O on N's site near the interface of SiO2 on Si3N4, 2.4 Å into the amorphous Si3N4 from interface 2, at a site bonded to 3 Si
functional: HSE06
remark: one site in one model; shallow levels aren't counted
q for E_VBM ≤ EF ≤ E_CBM in a-Si3N4: 1 e

diamond(111), with one H on each top C atom, surface C atom (bonded to 3 C, and to Zn of the adsorbate; level with the adsorbate-free surface's top heavy atom) beside the adsorbed product of the step C-H* + ZnEt2 → C-ZnEt* + C2H6, coverage 1.14 per nm²
functional: PBEsol ΔSCF on r²SCAN+rVV10 geometries
remark: its lab check passed, but had no case like this; the product may have lower forms
binding energy Eb of the carbon 1s level with respect to the vacuum level of the surface without adsorbates (calibrated to one measured line): 287.58 eV
C 1s binding energy shift relative to the substrate peak: -0.80 eV

fully dehydroxylated α-quartz SiO2(0001) surface terminated by siloxane bridges, reaction N2H4 → NHNH2* + H* (dissociative adsorption), 1.44 nm² cell
functional: HSE06-D3(BJ)//r²SCAN+rVV10 with a CCSD(T) cluster correction
remark: r2SCAN+rVV10 missed its lab check on barriers; another bond may react more easily; may be largely strain; the saddle covers only part of the step; the saddle may be that of another motion
activation energy from the adsorbed state: 2.66 eV
TS energy relative to isolated reactants: 2.33 eV

a single Nb adatom at a close-packed step of W(110)
functional: transition-state theory on PBEsol with r²SCAN+rVV10's prefactor
remark: the same calculation in r2SCAN+rVV10 missed its lab check on barriers; the prefactor is assumed, and may be tenfold off
frequency per pathway of exchange descent at the step edge at 25 °C: 9.1e-11 s⁻¹
frequency per pathway of exchange descent at the step edge at 100 °C: 2.8e-06 s⁻¹
frequency per pathway of exchange descent at the step edge at 250 °C: 0.35 s⁻¹
frequency per pathway of exchange descent at the step edge at 400 °C: 240 s⁻¹

IrAl3 (space group P6_3/mmc), mode I cleavage on (11-20), Na3As-type structure, cut between atomic planes 2.13 Å apart, with Ir and Al outermost on both sides
functional: r²SCAN
remark: not checked against measurements
relaxed work of separation W_sep in the 1×1 surface cell (both surfaces combined): 2.66 J/m2
rigid W_sep (both faces together, unrelaxed): 3.15 J/m2
peak tensile stress in unrelaxed cleavage: 25.3 GPa
opening displacement at peak traction: 0.54 Å
rigid decohesion energy per bond crossing the cleavage plane: 0.47 eV

Ta_i in amorphous Si2N2O, charge 0, mean over cells
functional: HSE06 on r²SCAN geometries
remark: not checked against measurements; a learned potential made the glass; a lower path may be missing; a saddle is unconfirmed; the guest binds to a flaw of the glass in some cells
barrier to diffuse 10 Å from its lowest-energy site: 5.40 eV

crystalline BAs (F-43m) containing 3.12 O_As impurities per hundred As sites (1.1×10²¹ cm⁻³), periodic array of neutral dopants, at the undoped r2SCAN lattice, site symmetry mm2, no spin-orbit coupling
functional: TASK on r²SCAN geometries
remark: not checked against measurements; another form is close in energy, and other methods may prefer it
shift on doping of the fourth-lowest level into which the valence band edge splits (majority spin): 0.159 eV
spectral weight of the fourth-lowest level into which the valence band edge splits (majority spin): 23 %
shift on doping of the fifth-lowest level into which the valence band edge splits (majority spin): 0.837 eV
spectral weight of the fifth-lowest level into which the valence band edge splits (majority spin): 12 %

SiO2 on Si(001) (model 3), Si vacancy with added 3 H (charge 0; spin moment 1 μB; 3.3 Å into the Si from the interface; nearest its centre are H at 1.1 Å, H at 1.2 Å and H at 1.2 Å) in a stack
functional: PBEsol on HSE06 geometries
remark: atoms' shifts narrowly missed their lab check; one small model of the interface
initial-state ΔBE(Si 2p) due to the defect (avg. of 3 atoms, 3.9 Å from defect center): -0.05 eV
initial-state Si 2p core-electron binding energy shift (ΔCEBE) induced by the defect on one atom lying 4.0 Å from its centre, the lower in value of 2 classes at that radius: -0.06 eV
initial-state Si 2p BE shift due to the defect for the atom with the higher of 2 distinct values 4.0 Å from its center: 0.02 eV
defect-induced initial-state O 1s CLS of a single atom at 4.1 Å from the centre of the defect: -0.01 eV
initial-state ΔBE(Si 2p) due to the defect (avg. of 3 atoms, 4.1 Å from defect center): -0.09 eV
defect-induced initial-state Si 2p CLS of a single atom at 4.2 Å from the centre of the defect: -0.14 eV

rock-salt MgO, Ga-for-Mg substitution paired with a Ti-for-Mg substitution (Ga(Mg)–Ti(Mg)), charge 0, spin 1/2, about C2v symmetry, nucleus: Ga with 4 O at 2.08 to 2.24 Å, part of the defect, 2.62 Å from the atom with the most spin
functional: PBEsol on HSE06 geometries
remark: this charge is never the stable one
e²qQ/h for ⁶⁹Ga: -26.9 MHz
atomic spin population (Voronoi partitioning): -0.017 electrons

interstitial O in amorphous In-Ga-Zn oxide (In:Ga:Zn = 1:4:1), at a site where it rests at charge 0 as a peroxide ion, with O bonded to Ga at 1.94 Å, In at 2.22 Å, and O bonded to Ga at 1.93 Å, Ga at 2.27 Å
functional: HSE06 (relaxed in HSE06)
remark: a learned potential made the glass; not checked against measurements, and a related check on crystals missed; one site in one model; a lower form of another sort isn't counted
defect correlation energy U_eff: -0.58 eV

ferroelectric LiNbO3 (space group R3c), vanadium-for-Nb substitution
functional: HSE06
nearest-neighbour V–O distance, charge state +4: 1.64 Å
off-center displacement of V (charge state +4): 0.70 Å
nearest-neighbour V–O distance, charge state +3: 1.66 Å
off-center displacement of V (charge state +3): 0.49 Å
nearest-neighbour V–O distance, charge state +2: 1.66 Å
off-center displacement of V (charge state +2): 0.37 Å

Ga2O3 in the amorphous state, O atom (bonded to 3 Ga; 3.04 Å from the defect) at an O vacancy (charge 0; the missing O was bonded to 2 Ga; nearest metals Ga at 1.4 Å, Ga at 1.6 Å, Ga at 2.7 Å, Ga at 3.6 Å and Ga at 3.6 Å)
functional: LAK on r²SCAN geometries
remark: such values missed their lab check; a learned potential made the glass
¹⁷O quadrupole coupling C_Q (eQV_zz/h): 6.27 MHz

alpha-GaN, Be-for-Ga substitution paired with a Ca-for-Ga substitution (Be(Ga)–Ca(Ga)), charge -1, spin 1/2, about C1 symmetry, nucleus: Ga with 4 N at 1.94 to 1.96 Å, 4.46 Å from the atom with the most spin
functional: HSE06
remark: the isotropic part lacks core polarization
smallest-magnitude principal value of the ⁶⁹Ga hyperfine tensor: 15.1 MHz
intermediate-magnitude principal value of the ⁶⁹Ga hyperfine tensor: 15.2 MHz
largest-magnitude principal value of the ⁶⁹Ga hyperfine tensor: 35.7 MHz

θ-Al2O3 (space group C2/m), Hf on Al's site next to a vacancy of Al, charge 0, spin 1, on the Al site with 4 O at a mean 1.77 Å and the Al site with 4 O at a mean 1.77 Å, about Cs symmetry, nucleus: Al with 6 O at 1.86 to 2.02 Å, 1.89 Å from the atom with the most spin, mean of 2 alike
functional: r²SCAN on HSE06 geometries
remark: the ground state is unsure; the isotropic part lacks core polarization
a_iso(²⁷Al): -11.0 MHz
b(²⁷Al) = (A∥ − A_iso)/2: 0.47 MHz

added carbon atom in amorphous Al60Ti40, mean over cells, without zero-point energy
functional: r²SCAN
remark: not checked against measurements; for H in metallic glasses such barriers are mostly above the measured ones; a learned potential made the glass
permeation activation energy per atom relative to diamond: 0.84 eV
Ea for diffusion: 2.02 eV

the reaction Sc(MeCp)3* → Sc(MeCp)2* + (MeCp)* on Al/Sc-terminated Al3Sc(111) precovered with 2.5 CH3CH(CH2)CH3 per nm², 2.03 nm² cell
functional: optB88-vdW//rev-vdW-DF2
remark: the same calculation in rev-vdW-DF2 missed its lab check on clean surfaces' barriers; the barrier may be too high, as the path starts above the reactants' lowest state; only an estimate, as no saddle converged
forward barrier Ea,fwd, referenced to the adsorbed reactant: 1.35 eV

Al2O3 on As-terminated GaAs(001), As atom (bonded to 2 Ga at 2.52 to 2.57 Å and 1 As at 2.53 Å; 0.0 Å from the defect's centre; 0.7 Å into the GaAs from the interface) at an As dangling bond (backed by two Ga and one As) (charge -1; 0.7 Å into the GaAs from the interface) in a stack
functional: HSE06 ΔSCF
remark: atoms' shifts narrowly missed their lab check; one small model of the interface
defect-induced shift in the As 3d binding energy of the same atom: -1.03 eV

beta-Si3N4 (space group P63/m), interstitial O next to interstitial O, net spin 0 μB at charge 0 and 1 μB at charge -1, in a metastable form at charge 0
functional: r²SCAN
remark: this method missed its lab check
trap level Et − Ev (0/1−): 1.06 eV
trap depth Ec − Et (0/1−): 3.93 eV

Rh (space group Fm-3m), suspended (110)-oriented film, 1.21 nm in thickness,, 9 atomic layers, with 9.8 N atoms/nm² adsorbed in an ordered layer on the top face
functional: PBEsol on rescaled r²SCAN geometries
remark: functionals differ widely on its moments
N(EF) per atom of the conductor: 1.60 states/(eV atom)

lone rhenium atom on a free-standing one-layer h-BN membrane with a 21.8° pentagon/heptagon tilt grain boundary of the N-N bonded type, where it lands from below
functional: r²SCAN+rVV10
remark: this method missed its lab check
z − z_mid, with z_mid the mid-plane of the sheet: -2.26 Å

MgSiO3 in the amorphous state, reaction Si-O + H2 → Si-H + H-O of one molecule with one Si-O bond, at one 1.63 Å bond picked as typical, with the attacked Si bonded to 4 O, and the leaving O to 1 Si and 2 Mg at angles of 117° and 125° to the bond
functional: transition-state theory on r²SCAN+rVV10
remark: not checked against measurements; a learned potential made the glass; other bonds change too; the highest of 3 saddles; includes the molecule's move from another atom, where it may react more easily; rough, as the saddle's unstable mode wasn't resolved; a higher saddle may lie on the way; no tunnelling or back reaction
log10(A/s⁻¹) at 25 °C (ZPE term included in A): 13.0
log10(A/s⁻¹) at 400 °C (ZPE term included in A): 12.9
log10(A/s⁻¹) at 900 °C (ZPE term included in A): 12.8

Ar migration along the Ti-terminated Rh(111)/TiN(111) coincidence interface, matched at 16:13 surface cells, rotated by 13.9°, TiN strained by -0.4% and -0.4%
functional: RPBE
remark: the same calculation in r2SCAN missed its lab check; an idealized interface
vacancy-mediated migration barrier of substitutional Ar on Rh sites along [-101], as an Ar–vacancy pair: 2.07 eV
vacancy-mediated migration barrier of substitutional Ar on Rh sites along [1-21], as an Ar–vacancy pair: 2.07 eV

the reaction CpH* → (Cp)* + H* on Al-terminated NiAl(100)
functional: RPBE//rev-vdW-DF2
remark: not checked against measurements
ΔE_rxn (species adsorbed separately): -0.05 eV

amorphous indium gallium zinc oxide with an atomic ratio of In:Ga:Zn = 1:3:2, O atom (neighbours Ga at 1.78 Å (which has 4 O), In at 2.04 Å (5 O), In at 2.13 Å (5 O)), defect-free, quenched sample 8
functional: r²SCAN
remark: not checked against measurements; a learned potential made the glass
initial-state O 1s core-level binding energy shift relative to the O average in the defect-free film: -0.54 eV

ferroelectric orthorhombic HfO2, Sc-for-Hf substitution paired with a Ta-for-Hf substitution (Sc(Hf)–Ta(Hf)), charge +1, spin 1/2, about C1 symmetry, nucleus: Sc with 7 O at 2.10 to 2.30 Å, part of the defect, 2.15 Å from the atom with the most spin
functional: r²SCAN on HSE06 geometries
remark: not checked against measurements; the electron may be partly the host's own
e²qQ/h of ⁴⁵Sc: -18.7 MHz

wurtzite GaN with 25% Nd on the cation sublattice, stress-free, one quasi-random Ga36Nd12N48 cell, lowest unconstrained path found for polarization reversal in 48 formula units
functional: HSE06 on r²SCAN+rVV10 geometries
remark: the saddle is unconfirmed; 4f levels left out
calculated band gap Eg (at the transition state): 2.51 eV

c-In2O3, C-for-O substitution paired with a Sn-for-In substitution (C(O)–Sn(In)), in its lowest form at each charge
functional: r²SCAN
remark: the supercell may bias an open shell's anisotropy; not checked against measurements
lower bound over defect orientations of the formation energy change per unit tensile biaxial strain in the (001) plane, defect charge 0: -58 meV/%
(dE_f/dε_∥)_max over orientations, (001) biaxial strain, tension positive, q = 0: -1 meV/%
dE_f/dε for uniaxial stress ∥ [110] (ε > 0 in tension, q = 0, min. over orientations): -26 meV/%
highest slope of formation energy vs. tensile strain among defect orientations, uniaxial stress along [110], charge 0: 3 meV/%

missing O atom with S added, near the boundary of amorphous La2O3 on amorphous SiO2, 1.8 Å into the amorphous La2O3 from interface 1
functional: HISS
remark: one site in one model; one charge is only metastable; the glass itself may hold the carrier; the defect moves or rebonds away from this site; includes a wider rearrangement of the stack; its depth differs with its charge; the same calculation in HSE06 missed its lab check
defect level (0/-1) above EV of a-La2O3: 5.70 eV

fragmentation of surface-bound Ni(PF3)4 into surface-bound Ni(PF3)3 and PF3 on NiSi(111) with Ni/Si termination and a pre-existing Si adlayer of 2.6 atoms nm⁻², 1.54 nm² cell
functional: rev-vdW-DF2
remark: this method missed its lab check on clean surfaces' barriers; the clean surface was searched harder than the layer; it binds differently on the clean surface
transition-state destabilization relative to the clean surface, both energies referenced to the gas (positive = less stable): 0.05 eV

As-site-doped AlAs (F-43m) with 6.8×10²⁰ S atoms per cm³ (3.12% of that sublattice), periodic array of neutral dopants, at the undoped r2SCAN lattice, no spin-orbit coupling
functional: HSE06 on r²SCAN geometries
remark: not checked against measurements
doping-induced shift of the lowest level of the split conduction band edge: -0.142 eV
spectral weight of the lowest level of the split conduction band edge: 30 %
shift of the second-lowest split CBM level upon doping: -0.030 eV
spectral weight of the second-lowest level of the split conduction band edge: 67 %

clean TiN(100), surface Ti atom (bonded to 5 N, and to O of the adsorbate; 0.1 Å below the adsorbate-free surface's top heavy atom) beside intact adsorbed COS, coverage 0.86 per nm²
functional: RPBE ΔSCF on r²SCAN+rVV10 geometries
remark: its lab check passed, but had no case like this; its calibration, in a metal, may not carry over
Ti 2p3/2 core-level binding energy (CLBE, Fermi-level reference, aligned to one measured peak): 454.94 eV

amorphous indium gallium zinc oxide with an atomic ratio of In:Ga:Zn = 3:1:2, In atom (bonded to 5 O; 3.07 Å from the defect) at an O vacancy holding one H (charge -1; as H on metal; the missing O was bonded to 1 In and 3 Zn; nearest metals Zn at 1.7 Å, Zn at 1.9 Å, In at 2.0 Å, Zn at 2.1 Å and Zn at 3.3 Å)
functional: LAK on r²SCAN geometries
remark: such values missed their lab check, which had only other elements; a learned potential made the glass; it may ionize in a larger cell; metals trap two of the electrons, and in HSE06 such forms are almost never as stable as charge +1
C_Q(¹¹⁵In): 149 MHz